Relaxed structures from a DFT study of these cases:
- tetrakis(dimethylamido)hafnium adsorbed on a full inhibitor layer of pinacolborane (bound by HBpin + H* → BC6H12O2* + H2; 1.7 per nm²) on amorphous Si3N4 with 4.3 NH2 and 4.3 NH per nm²
- the reaction N-H* + Hf(NMe2)4 → N-Hf(NMe2)3* + HNMe2 (Hf(NMe2)4 = tetrakis(dimethylamido)hafnium) at a full inhibitor layer of pinacolborane (bound by HBpin + H* → BC6H12O2* + H2; 1.7 per nm²) on amorphous Si3N4 with 4.3 NH2 and 4.3 NH per nm²
- the reaction N-[C6H12BO2]* + Hf(NMe2)4 → N-Hf(NMe2)3* + [C6H12BO2]NMe2 (Hf(NMe2)4 = tetrakis(dimethylamido)hafnium) at a full inhibitor layer of pinacolborane (bound by HBpin + H* → BC6H12O2* + H2; 1.7 per nm²) on amorphous Si3N4 with 4.3 NH2 and 4.3 NH per nm²
- tetrakis(dimethylamido)hafnium adsorbed on a full inhibitor layer of pinacolborane (bound by HBpin + H* → BC6H12O2* + H2; 1.7 per nm²), less one molecule per cell, on amorphous Si3N4 with 4.3 NH2 and 4.3 NH per nm²
- the reaction N-H* + Hf(NMe2)4 → N-Hf(NMe2)3* + HNMe2 (Hf(NMe2)4 = tetrakis(dimethylamido)hafnium) at a full inhibitor layer of pinacolborane (bound by HBpin + H* → BC6H12O2* + H2; 1.7 per nm²), less one molecule per cell, on amorphous Si3N4 with 4.3 NH2 and 4.3 NH per nm²
- the reaction N-[C6H12BO2]* + Hf(NMe2)4 → N-Hf(NMe2)3* + [C6H12BO2]NMe2 (Hf(NMe2)4 = tetrakis(dimethylamido)hafnium) at a full inhibitor layer of pinacolborane (bound by HBpin + H* → BC6H12O2* + H2; 1.7 per nm²), less one molecule per cell, on amorphous Si3N4 with 4.3 NH2 and 4.3 NH per nm²

They can include metastable forms and reference structures, such as a clean host or a free molecule. Learned potentials proposed many of the starting structures, and made any amorphous part.

A slab (B2C20H74HfN50O4Si31), relaxed in r2SCAN+rVV10 with the first 39 atoms held:
182
Lattice="10.7284 0 0 0.5929 10.8538 0 0 0 32.5" pbc="T T F"
H 2.188 4.547 6
H 5.754 2.33 6.18
H 10.494 4.261 6.169
H 3.997 7.335 6.398
H 6.981 8.052 6.418
H 3.483 2.948 6.589
H 6.258 10.457 6.727
H 5.228 4.859 6.786
Si 1.007 4.577 6.898
H 1.956 8.568 7.009
H 10.335 1.802 7.179
N 3.734 6.919 7.282
Si 5.192 1.868 7.478
N 3.711 2.662 7.536
N 8.811 6.255 7.483
H 2.967 10.382 7.474
N 5.474 0.144 7.553
H 8.732 0.884 7.606
H 11.187 8.916 7.608
N 0.959 6.191 7.706
Si 7.428 7.49 7.714
N 8.138 0.096 7.828
Si 4.791 5.75 7.882
Si 2.231 7.385 7.867
N 10.335 8.554 8.019
N 1.193 3.546 8.275
Si 10.277 6.88 8.401
N 3.258 10.443 8.433
Si 10.619 2.415 8.501
N 6.178 6.616 8.522
Si 6.697 0.455 8.707
N 6.376 2.136 8.839
Si 2.889 3.427 8.774
Si 9.291 9.658 8.783
Si 8.696 4.95 8.914
N 7.897 8.588 8.904
N 9.094 3.269 8.985
N 3.942 4.813 9.137
N 2.371 7.853 9.543
Si 2.268 0.795 9.618
N 0.545 1.142 9.561
Si 3.487 9.26 9.63
Si 7.495 3.029 9.842
N 9.797 5.966 9.783
N 7.274 4.741 9.893
N 3.078 2.264 10.003
N 4.979 8.622 10
Si 6.637 8.918 10.04
Si 6.423 6.2 10.218
N 7.1 10.533 10.342
N 9.645 10.537 10.309
Si 3.919 5.089 10.824
N 3.438 10.559 10.807
Si 10.529 0.273 10.891
Si 1.97 7.058 11.096
N 7.026 7.594 11.106
N 5.01 6.278 11.249
N 2.294 5.334 11.272
Si 10.031 5.747 11.44
N 7.784 2.463 11.468
Si 8.425 10.352 11.502
Si 3.65 2.445 11.633
N 4.632 3.788 11.607
Si 4.707 7.941 11.618
N 0.977 9.677 11.579
N 0.384 7.052 11.742
N 10.52 4.115 11.804
N 3.034 7.986 12.14
N 4.74 1.265 12.248
N 10.477 1.355 12.272
Si 9.434 2.778 12.274
N 8.964 8.871 12.339
Si 4.38 10.701 12.271
Si 1.44 4.247 12.389
Si 10.632 8.579 12.372
H 5.089 4.02 12.482
N 8.718 6.028 12.498
Si 7.925 7.521 12.544
Si 6.447 1.772 12.556
N 2.217 2.695 12.595
N 5.258 9.271 12.598
Si 2.147 9.361 12.825
N 7.388 0.388 12.903
Si 1.268 1.38 13.237
H 8.607 5.352 13.245
N 2.934 10.82 13.307
H 5.795 9.125 13.448
H 7.854 10.657 13.718
N 0.86 8.76 13.841
N 6.186 2.842 13.866
N 9.043 3.259 13.902
N 1.372 4.9 13.992
H 1.209 5.898 14.061
N 7.098 7.696 14.06
H 6.892 3.47 14.215
H 6.453 6.961 14.322
H 5.366 2.737 14.444
H 9.853 3.668 14.364
H 8.622 2.558 14.498
H 2.154 4.644 14.582
H 7.776 7.823 14.808
N 0.776 1.662 14.865
H 10.516 1.688 15.057
B 0.527 8.484 15.17
O 9.973 8.07 15.534
O 3.024 1.823 15.848
B 1.644 1.792 15.965
H 9.563 5.663 16.226
O 1.371 8.571 16.264
H 6.062 5.106 16.4
H 7.826 2.376 16.536
H 0.561 5.887 16.469
H 5.874 6.862 16.58
H 4.876 10.521 16.551
H 5.61 1.701 16.708
H 8.153 4.083 16.86
H 4.496 5.8 16.86
C 10.306 6.122 16.881
C 10.051 7.622 16.91
C 5.585 5.886 16.998
H 9.431 2.887 17.129
H 4.86 3.262 17.077
H 10.268 10.332 17.108
C 3.526 1.565 17.184
C 8.348 3.065 17.22
H 2.609 4.148 17.155
H 7.954 7.273 17.189
H 3.254 10.418 17.226
C 3.632 0.051 17.34
O 1.216 1.904 17.28
C 4.882 2.207 17.346
C 0.541 8.44 17.444
H 8.434 8.96 17.447
C 8.732 7.922 17.594
H 10.217 5.681 17.877
C 10.867 9.841 17.878
H 1.028 10.449 18.035
C 2.403 2.195 18.064
C 2.521 3.712 18.153
H 1.75 6.804 18.191
H 4.653 10.633 18.307
H 7.581 0.813 18.423
H 5.227 2.12 18.379
N 5.958 5.778 18.39
C 1.346 7.758 18.531
N 7.883 2.898 18.582
H 1.618 4.111 18.62
H 3.388 4.017 18.742
H 8.797 7.712 18.663
H 5.827 7.86 18.804
H 2.179 8.401 18.821
H 10.289 9.816 18.804
H 9.161 1.292 19.059
C 8.093 1.552 19.06
H 4.331 6.946 19.083
C 5.428 6.894 19.152
H 2.041 0.52 19.388
C 2.258 1.586 19.442
H 0.726 7.582 19.413
Hf 7.124 4.521 19.506
H 10.113 3.865 19.894
H 3.178 1.727 20.014
H 1.445 2.077 19.981
H 7.71 1.437 20.076
H 10.886 5.425 20.226
H 5.672 6.798 20.218
N 8.771 5.409 20.367
C 10.057 4.76 20.518
H 4.157 4.783 20.689
H 9.492 7.334 20.888
H 7.746 7.121 21.042
N 6.022 3.917 21.107
C 8.707 6.612 21.166
C 4.66 4.226 21.48
H 10.249 4.461 21.563
H 4.072 3.316 21.673
H 7.775 3.071 21.908
C 6.723 3.224 22.17
H 8.836 6.403 22.24
H 6.285 2.234 22.373
H 4.621 4.833 22.399
H 6.7 3.793 23.111

A slab (B2C20H74HfN50O4Si31), relaxed in r2SCAN+rVV10 with the first 39 atoms held:
182
Lattice="10.7284 0 0 0.5929 10.8538 0 0 0 32.5" pbc="T T F"
H 2.188 4.547 6
H 5.754 2.33 6.18
H 10.494 4.261 6.169
H 3.997 7.335 6.398
H 6.981 8.052 6.418
H 3.483 2.948 6.589
H 6.258 10.457 6.727
H 5.228 4.859 6.786
Si 1.007 4.577 6.898
H 1.956 8.568 7.009
H 10.335 1.802 7.179
N 3.734 6.919 7.282
Si 5.192 1.868 7.478
N 3.711 2.662 7.536
N 8.811 6.255 7.483
H 2.967 10.382 7.474
N 5.474 0.144 7.553
H 8.732 0.884 7.606
H 11.187 8.916 7.608
N 0.959 6.191 7.706
Si 7.428 7.49 7.714
N 8.138 0.096 7.828
Si 4.791 5.75 7.882
Si 2.231 7.385 7.867
N 10.335 8.554 8.019
N 1.193 3.546 8.275
Si 10.277 6.88 8.401
N 3.258 10.443 8.433
Si 10.619 2.415 8.501
N 6.178 6.616 8.522
Si 6.697 0.455 8.707
N 6.376 2.136 8.839
Si 2.889 3.427 8.774
Si 9.291 9.658 8.783
Si 8.696 4.95 8.914
N 7.897 8.588 8.904
N 9.094 3.269 8.985
N 3.942 4.813 9.137
N 2.371 7.853 9.543
Si 2.268 0.795 9.618
N 0.545 1.142 9.561
Si 3.487 9.26 9.63
Si 7.495 3.029 9.841
N 9.796 5.966 9.783
N 7.274 4.741 9.893
N 3.078 2.264 10.003
N 4.98 8.622 10
Si 6.638 8.918 10.04
Si 6.423 6.2 10.218
N 7.1 10.533 10.342
N 9.645 10.537 10.309
Si 3.919 5.089 10.824
N 3.438 10.559 10.806
Si 10.529 0.272 10.89
Si 1.97 7.058 11.096
N 7.025 7.594 11.107
N 5.01 6.278 11.249
N 2.294 5.334 11.272
Si 10.031 5.747 11.44
N 7.783 2.462 11.468
Si 8.425 10.352 11.502
Si 3.65 2.445 11.632
N 4.632 3.788 11.607
Si 4.707 7.941 11.618
N 0.977 9.677 11.579
N 11.113 7.052 11.743
N 10.519 4.115 11.804
N 3.034 7.986 12.14
N 4.74 1.266 12.247
N 10.477 1.355 12.271
Si 9.434 2.778 12.273
N 8.964 8.871 12.34
Si 4.38 10.701 12.27
Si 1.44 4.247 12.389
Si 10.632 8.579 12.373
H 5.09 4.019 12.482
N 8.718 6.028 12.499
Si 7.924 7.521 12.545
Si 6.446 1.772 12.556
N 2.217 2.695 12.594
N 5.258 9.271 12.598
Si 2.147 9.362 12.825
N 7.387 0.388 12.903
Si 1.268 1.38 13.236
H 8.607 5.352 13.246
N 2.935 10.821 13.307
H 5.794 9.125 13.448
H 7.851 10.656 13.717
N 0.86 8.762 13.841
N 6.185 2.844 13.865
N 9.043 3.255 13.902
N 1.372 4.898 13.992
H 1.205 5.896 14.062
N 7.099 7.696 14.062
H 6.896 3.462 14.22
H 6.452 6.962 14.326
H 5.368 2.733 14.447
H 9.854 3.663 14.363
H 8.628 2.55 14.497
H 2.155 4.644 14.58
H 7.777 7.824 14.809
N 0.773 1.662 14.862
H 10.513 1.681 15.053
B 0.526 8.487 15.171
O 9.976 8.061 15.532
O 3.016 1.829 15.859
B 1.636 1.795 15.965
H 9.604 5.647 16.215
O 1.366 8.586 16.266
H 5.995 5.139 16.433
H 7.781 2.426 16.506
H 0.596 5.899 16.468
H 5.852 6.898 16.634
H 4.868 10.529 16.566
H 5.596 1.709 16.739
H 8.099 4.133 16.838
H 4.449 5.866 16.91
C 10.336 6.116 16.875
C 10.058 7.612 16.908
C 5.54 5.924 17.043
H 9.391 2.948 17.075
H 4.842 3.268 17.106
H 10.235 10.324 17.107
C 3.509 1.569 17.199
C 8.308 3.115 17.187
H 2.589 4.15 17.173
H 7.965 7.23 17.182
H 3.241 10.42 17.226
O 1.198 1.906 17.277
C 3.617 0.055 17.35
C 4.864 2.212 17.373
C 0.535 8.446 17.444
H 8.419 8.923 17.447
C 8.734 7.889 17.591
H 10.249 5.669 17.868
C 10.842 9.842 17.877
H 0.995 10.463 18.03
C 2.378 2.194 18.071
C 2.496 3.71 18.168
H 1.764 6.827 18.192
H 4.63 10.634 18.32
H 7.6 0.846 18.398
H 5.202 2.125 18.408
N 5.918 5.786 18.431
C 1.347 7.775 18.532
N 7.871 2.935 18.555
H 1.593 4.109 18.633
H 8.801 7.676 18.659
H 3.362 4.012 18.761
H 2.173 8.429 18.822
H 10.267 9.812 18.805
H 5.787 7.855 18.907
H 9.186 1.348 18.999
C 8.115 1.591 19.025
H 4.291 6.932 19.166
C 5.388 6.88 19.227
H 2.007 0.509 19.38
C 2.217 1.576 19.444
H 0.731 7.591 19.415
Hf 7.105 4.533 19.52
H 10.087 3.873 19.906
H 3.128 1.718 20.03
H 1.393 2.059 19.974
H 7.758 1.468 20.05
H 10.867 5.435 20.213
H 5.64 6.75 20.288
N 8.754 5.426 20.374
C 10.04 4.775 20.52
H 4.128 4.69 20.706
H 9.494 7.352 20.864
H 7.748 7.152 21.042
N 6.024 3.897 21.124
C 8.707 6.639 21.16
C 4.649 4.141 21.492
H 10.24 4.487 21.566
H 4.097 3.205 21.665
H 7.805 3.1 21.913
C 6.749 3.222 22.182
H 8.848 6.44 22.234
H 6.341 2.221 22.383
H 4.576 4.73 22.42
H 6.717 3.787 23.126

A slab (B2C20H74HfN50O4Si31), relaxed in r2SCAN+rVV10 with the first 39 atoms held:
182
Lattice="10.7284 0 0 0.5929 10.8538 0 0 0 32.5" pbc="T T F"
H 2.188 4.547 6
H 5.754 2.33 6.18
H 10.494 4.261 6.169
H 3.997 7.335 6.398
H 6.981 8.052 6.418
H 3.483 2.948 6.589
H 6.258 10.457 6.727
H 5.228 4.859 6.786
Si 1.007 4.577 6.898
H 1.956 8.568 7.009
H 10.335 1.802 7.179
N 3.734 6.919 7.282
Si 5.192 1.868 7.478
N 3.711 2.662 7.536
N 8.811 6.255 7.483
H 2.967 10.382 7.474
N 5.474 0.144 7.553
H 8.732 0.884 7.606
H 11.187 8.916 7.608
N 0.959 6.191 7.706
Si 7.428 7.49 7.714
N 8.138 0.096 7.828
Si 4.791 5.75 7.882
Si 2.231 7.385 7.867
N 10.335 8.554 8.019
N 1.193 3.546 8.275
Si 10.277 6.88 8.401
N 3.258 10.443 8.433
Si 10.619 2.415 8.501
N 6.178 6.616 8.522
Si 6.697 0.455 8.707
N 6.376 2.136 8.839
Si 2.889 3.427 8.774
Si 9.291 9.658 8.783
Si 8.696 4.95 8.914
N 7.897 8.588 8.904
N 9.094 3.269 8.985
N 3.942 4.813 9.137
N 2.371 7.853 9.543
Si 2.268 0.796 9.618
N 0.545 1.143 9.562
Si 3.486 9.26 9.63
Si 7.495 3.029 9.842
N 9.796 5.966 9.784
N 7.274 4.74 9.892
N 3.079 2.264 10.002
N 4.979 8.622 9.999
Si 6.637 8.918 10.04
Si 6.423 6.2 10.218
N 7.1 10.533 10.342
N 9.645 10.538 10.309
Si 3.918 5.089 10.824
N 3.438 10.559 10.806
Si 10.529 0.272 10.891
Si 1.969 7.058 11.095
N 7.024 7.594 11.107
N 5.01 6.278 11.249
N 2.293 5.334 11.271
Si 10.031 5.746 11.441
N 7.784 2.462 11.468
Si 8.424 10.352 11.502
Si 3.649 2.444 11.632
N 4.631 3.788 11.608
Si 4.708 7.94 11.617
N 0.977 9.676 11.578
N 0.385 7.052 11.744
N 10.52 4.115 11.806
N 3.034 7.987 12.138
N 4.74 1.265 12.248
N 10.476 1.354 12.273
Si 9.434 2.778 12.276
N 8.964 8.871 12.338
Si 4.38 10.701 12.27
Si 1.442 4.247 12.39
Si 10.631 8.579 12.372
H 5.088 4.02 12.483
N 8.717 6.028 12.498
Si 7.924 7.522 12.544
Si 6.447 1.771 12.556
N 2.215 2.692 12.592
N 5.258 9.271 12.598
Si 2.147 9.361 12.824
N 7.388 0.387 12.903
Si 1.268 1.379 13.236
H 8.609 5.355 13.249
N 2.934 10.819 13.306
H 5.796 9.126 13.446
H 7.853 10.656 13.718
N 0.859 8.762 13.84
N 6.187 2.841 13.865
N 9.044 3.256 13.905
N 1.388 4.897 13.994
H 1.283 5.902 14.075
N 7.097 7.699 14.06
H 6.894 3.468 14.215
H 6.45 6.965 14.322
H 5.364 2.742 14.44
H 9.852 3.671 14.366
H 8.626 2.554 14.503
H 2.133 4.578 14.599
H 7.773 7.826 14.81
N 0.785 1.664 14.867
H 10.528 1.694 15.07
B 0.53 8.493 15.172
O 9.972 8.103 15.549
O 3.047 1.819 15.816
B 1.669 1.788 15.955
H 9.485 5.706 16.248
O 1.387 8.56 16.255
H 6.211 5.048 16.41
H 0.498 5.874 16.433
H 4.907 10.515 16.497
H 5.649 1.693 16.636
H 7.909 2.248 16.595
H 5.981 6.802 16.565
H 4.619 5.713 16.826
H 8.292 3.951 16.882
C 10.266 6.138 16.879
C 10.056 7.645 16.921
H 4.905 3.254 17.015
C 5.703 5.825 16.988
C 3.571 1.56 17.143
H 2.661 4.143 17.124
H 9.508 2.714 17.237
H 7.953 7.358 17.217
H 3.298 10.413 17.201
H 10.346 10.352 17.167
C 3.678 0.045 17.297
O 1.264 1.898 17.277
C 4.931 2.199 17.284
C 8.431 2.938 17.279
C 0.575 8.426 17.446
H 8.487 9.026 17.493
C 8.755 7.977 17.623
H 10.195 5.697 17.876
C 10.942 9.827 17.917
C 2.464 2.191 18.04
C 2.583 3.709 18.123
H 1.757 6.748 18.138
H 1.121 10.408 18.075
H 5.291 2.114 18.312
H 4.717 10.626 18.256
N 6.046 5.74 18.389
H 7.534 0.757 18.518
C 1.386 7.705 18.503
N 7.907 2.834 18.626
H 1.686 4.11 18.599
H 3.457 4.015 18.702
H 8.823 7.75 18.689
H 5.88 7.827 18.767
H 2.243 8.323 18.783
H 10.378 9.795 18.851
H 4.391 6.897 19.035
C 5.487 6.861 19.124
H 9.097 1.197 19.222
C 8.042 1.498 19.157
H 2.126 0.519 19.373
C 2.343 1.585 19.421
H 0.784 7.532 19.398
Hf 7.194 4.492 19.529
H 10.186 3.816 19.879
H 3.273 1.727 19.975
H 1.54 2.077 19.974
H 7.601 1.432 20.155
H 10.972 5.375 20.187
H 5.716 6.784 20.195
N 8.859 5.369 20.361
C 10.144 4.717 20.497
H 4.208 4.714 20.678
H 9.579 7.304 20.854
H 7.839 7.076 21.054
N 6.1 3.94 21.155
C 8.807 6.577 21.154
C 4.718 4.197 21.492
H 10.35 4.425 21.54
H 4.166 3.267 21.694
H 7.866 3.173 22.006
H 8.964 6.372 22.225
C 6.807 3.307 22.25
H 4.631 4.821 22.395
H 6.393 2.316 22.486
H 6.757 3.911 23.169

A slab (B2C12H50N46O4Si31), relaxed in r2SCAN+rVV10 with the first 39 atoms held:
145
Lattice="10.7284 0 0 0.5929 10.8538 0 0 0 27.5" pbc="T T F"
H 2.188 4.547 6
H 5.754 2.33 6.18
H 10.494 4.261 6.169
H 3.997 7.335 6.398
H 6.981 8.052 6.417
H 3.483 2.948 6.589
H 6.258 10.457 6.727
H 5.228 4.859 6.786
Si 1.007 4.577 6.898
H 1.956 8.568 7.009
H 10.335 1.802 7.178
N 3.734 6.919 7.282
Si 5.192 1.868 7.478
N 3.711 2.662 7.536
N 8.811 6.255 7.483
H 2.967 10.382 7.474
N 5.474 0.144 7.553
H 8.732 0.884 7.605
H 11.187 8.916 7.608
N 0.959 6.191 7.706
Si 7.428 7.49 7.714
N 8.138 0.096 7.828
Si 4.791 5.75 7.882
Si 2.231 7.385 7.867
N 10.335 8.554 8.019
N 1.193 3.546 8.275
Si 10.277 6.88 8.401
N 3.258 10.443 8.433
Si 10.619 2.415 8.501
N 6.178 6.616 8.522
Si 6.697 0.455 8.707
N 6.376 2.136 8.839
Si 2.889 3.427 8.774
Si 9.291 9.658 8.783
Si 8.696 4.95 8.914
N 7.897 8.588 8.904
N 9.094 3.269 8.985
N 3.942 4.813 9.137
N 2.371 7.853 9.543
Si 2.267 0.796 9.618
N 0.545 1.144 9.565
Si 3.485 9.261 9.63
Si 7.497 3.028 9.842
N 9.798 5.963 9.785
N 7.273 4.74 9.892
N 3.081 2.263 10
N 4.978 8.623 10.001
Si 6.637 8.917 10.04
Si 6.423 6.199 10.218
N 7.1 10.532 10.341
N 9.646 10.536 10.31
Si 3.916 5.093 10.821
N 3.433 10.559 10.808
Si 10.529 0.271 10.895
Si 1.967 7.059 11.095
N 7.025 7.592 11.106
N 5.009 6.278 11.25
N 2.291 5.337 11.264
Si 10.03 5.744 11.445
N 7.787 2.459 11.467
Si 8.424 10.35 11.501
Si 3.652 2.445 11.628
N 4.633 3.789 11.602
Si 4.703 7.94 11.619
N 0.975 9.675 11.584
N 11.111 7.052 11.746
N 10.524 4.117 11.825
N 3.03 7.985 12.143
N 4.737 1.263 12.245
N 10.479 1.351 12.281
Si 9.433 2.777 12.288
N 8.96 8.869 12.337
Si 4.376 10.699 12.27
Si 1.45 4.257 12.397
Si 10.626 8.579 12.373
H 5.094 4.036 12.468
N 8.711 6.024 12.498
Si 7.92 7.518 12.546
Si 6.446 1.766 12.553
N 2.219 2.697 12.583
N 5.255 9.27 12.598
Si 2.142 9.358 12.832
N 7.386 0.385 12.901
Si 1.274 1.394 13.232
H 8.625 5.361 13.261
N 2.931 10.82 13.312
H 5.789 9.124 13.45
H 7.85 10.655 13.716
N 0.847 8.761 13.847
N 6.188 2.809 13.882
N 9.025 3.244 13.913
N 1.448 4.925 13.993
H 1.398 5.935 14.062
N 7.102 7.704 14.064
H 6.849 3.512 14.172
H 5.282 2.845 14.323
H 9.848 3.604 14.391
H 6.468 6.97 14.355
H 8.596 2.531 14.49
H 2.182 4.567 14.593
H 7.784 7.869 14.801
N 0.819 1.736 14.863
H 10.633 1.423 15.152
B 0.503 8.492 15.177
O 9.922 8.183 15.56
O 3.012 2.505 15.708
B 1.724 2.023 15.906
H 5.028 0.936 16.098
H 9.26 5.794 16.332
O 1.366 8.495 16.256
H 11.017 5.894 16.354
H 5.578 3.266 16.471
H 3.625 0.19 16.869
H 4.308 4.433 16.882
C 10.112 6.2 16.882
C 9.986 7.717 16.931
C 4.365 0.986 16.964
C 3.696 2.356 16.982
C 4.729 3.458 17.129
H 10.439 10.405 17.147
O 1.419 1.868 17.246
H 7.862 7.571 17.239
H 1.994 4.457 17.403
C 0.55 8.429 17.45
H 8.516 9.187 17.538
C 8.713 8.121 17.648
H 4.958 0.815 17.864
H 10.118 5.763 17.882
C 11.021 9.862 17.895
C 2.513 2.444 17.998
H 1.244 10.381 18.006
H 5.107 3.488 18.153
H 1.636 6.696 18.15
C 2.129 3.881 18.321
C 1.312 7.669 18.516
H 8.781 7.885 18.713
H 2.197 8.24 18.803
H 10.486 9.9 18.846
H 1.181 3.88 18.862
H 2.882 4.373 18.939
H 2.839 0.582 19.05
C 2.707 1.641 19.269
H 0.695 7.523 19.406
H 3.581 1.996 19.819
H 1.832 1.753 19.91

A slab (B2C12H50N46O4Si31), relaxed in r2SCAN+rVV10 with the first 39 atoms held:
145
Lattice="10.7284 0 0 0.5929 10.8538 0 0 0 27.5" pbc="T T F"
H 2.188 4.547 6
H 5.754 2.33 6.18
H 10.494 4.261 6.169
H 3.997 7.335 6.398
H 6.981 8.052 6.417
H 3.483 2.948 6.589
H 6.258 10.457 6.727
H 5.228 4.859 6.786
Si 1.007 4.577 6.898
H 1.956 8.568 7.009
H 10.335 1.802 7.178
N 3.734 6.919 7.282
Si 5.192 1.868 7.478
N 3.711 2.662 7.536
N 8.811 6.255 7.483
H 2.967 10.382 7.474
N 5.474 0.144 7.553
H 8.732 0.884 7.605
H 11.187 8.916 7.608
N 0.959 6.191 7.706
Si 7.428 7.49 7.714
N 8.138 0.096 7.828
Si 4.791 5.75 7.882
Si 2.231 7.385 7.867
N 10.335 8.554 8.019
N 1.193 3.546 8.275
Si 10.277 6.88 8.401
N 3.258 10.443 8.433
Si 10.619 2.415 8.501
N 6.178 6.616 8.522
Si 6.697 0.455 8.707
N 6.376 2.136 8.839
Si 2.889 3.427 8.774
Si 9.291 9.658 8.783
Si 8.696 4.95 8.914
N 7.897 8.588 8.904
N 9.094 3.269 8.985
N 3.942 4.813 9.137
N 2.371 7.853 9.543
Si 2.259 0.798 9.614
N 0.539 1.148 9.571
Si 3.473 9.263 9.639
Si 7.493 3.031 9.848
N 9.792 5.971 9.784
N 7.276 4.748 9.9
N 3.079 2.263 9.997
N 4.974 8.639 9.99
Si 6.623 8.93 10.012
Si 6.406 6.202 10.221
N 7.102 10.534 10.339
N 9.652 10.532 10.301
Si 3.917 5.076 10.821
N 3.403 10.566 10.811
Si 10.53 0.268 10.902
Si 2.004 7.063 11.104
N 4.993 6.271 11.23
N 6.931 7.64 11.156
N 2.301 5.331 11.272
Si 10.045 5.749 11.44
N 7.773 2.457 11.472
Si 8.434 10.311 11.484
Si 3.644 2.436 11.627
N 4.639 3.774 11.61
Si 4.776 7.946 11.628
N 0.969 9.67 11.596
N 0.413 7.04 11.737
N 10.52 4.11 11.797
N 3.071 8.012 12.14
N 4.719 1.242 12.234
N 10.459 1.347 12.293
Si 9.425 2.784 12.283
N 8.969 8.83 12.292
Si 4.324 10.698 12.284
Si 1.439 4.249 12.385
Si 10.633 8.552 12.365
Si 6.427 1.741 12.542
H 5.057 4.042 12.492
N 8.745 6.045 12.504
N 2.211 2.691 12.583
Si 7.9 7.501 12.568
N 5.215 9.28 12.695
Si 2.133 9.347 12.847
H 6.179 9.558 12.842
N 7.288 0.292 12.865
Si 1.257 1.398 13.249
H 8.531 5.308 13.169
N 2.898 10.82 13.325
N 0.842 8.727 13.848
H 8.113 10.791 13.779
N 6.211 2.741 13.911
N 9.02 3.291 13.89
N 1.389 4.908 13.983
H 1.248 5.91 14.042
N 7.034 7.467 14.044
H 6.779 3.55 14.106
H 6.228 8.051 14.208
H 5.308 2.74 14.362
H 9.834 3.666 14.371
H 8.523 2.654 14.498
H 2.182 4.644 14.554
H 7.648 7.471 14.85
N 0.804 1.759 14.872
H 10.589 1.528 15.144
B 0.482 8.43 15.169
O 9.924 7.997 15.501
O 3.004 2.438 15.784
B 1.654 2.157 15.928
H 4.081 4.781 16.07
H 9.472 5.585 16.327
O 1.294 8.536 16.282
H 0.475 5.859 16.469
H 5.575 2.925 16.61
H 2.455 4.874 16.767
C 3.466 4.493 16.926
C 10.238 6.093 16.918
C 9.964 7.591 16.892
H 10.133 10.302 16.98
C 3.468 2.975 17.051
H 7.859 7.222 17.134
H 4.939 1.392 17.209
O 1.214 2.316 17.23
C 4.876 2.474 17.315
C 11.154 8.445 17.436
H 8.311 8.918 17.353
C 8.623 7.891 17.535
H 2.907 0.353 17.76
H 3.88 4.971 17.816
C 10.731 9.868 17.785
H 10.212 5.694 17.934
H 0.893 10.484 17.904
C 2.394 2.44 18.059
H 5.192 2.75 18.324
H 1.641 6.868 18.274
C 2.723 1.047 18.583
H 8.672 7.726 18.614
C 1.195 7.815 18.578
H 10.15 9.905 18.708
H 1.708 4.335 18.853
H 1.997 8.485 18.892
H 1.872 0.68 19.157
H 3.596 1.058 19.236
C 2.084 3.377 19.21
H 0.541 7.638 19.435
H 1.323 2.927 19.849
H 2.977 3.553 19.815
